At the r2SCAN level, monoclinic KPr(CO3)2 [C2/c, #15] shows an effective mass of holes at an angle of 17° to [101] of 3.1 m_e, a mh* along b of 5.2 m_e and an effective mass of holes at an angle of 5° to [10−1] of 17 m_e. At the r2SCAN level, Sr4Pd3In [Pmm2] (remark: metallic, and in good metals electrons carry most of the heat) shows a bulk-to-shear modulus ratio of 2.43, a P-wave velocity VP of 3.22 km/s, a speed of sound (transverse waves) of 1.66 km/s, an average sound speed v_avg of 1.86 km/s, a Debye temp. of 179 K and a minimum lattice thermal conductivity κ_min of 0.38 W m-1 K-1. At the r2SCAN level, orthorhombic Sr2Au3Bi [Fmmm, #69] shows a mean Bader charge on strontium atoms of 1.47 e, a mean Bader charge on gold atoms of -0.78 e and a mean Bader charge on bismuth atoms of -0.60 e. At the r2SCAN level, Sr2Au4Zn3Ge [P-4m2] shows an unscreened Drude ħω_p of 4.26 eV, a minimum principal-axis bare plasma energy ħω_p,min of 2.79 eV, a lowest plasmon energy of 8.95 eV, a −ε′/ε″ (633 nm) of 0.87, a solar energy absorption of an opaque layer of 29 % and a VLT (10 nm film) of 25 %.